First-principles data

| formula | symmetry | system | functional | calculated band gap [eV] |
|---|---|---|---|---|
| MgCd₂Zn₄Te₇ | R3m | -0.75% isotropic strain within the (0001) plane | HSE06 | 1.77 |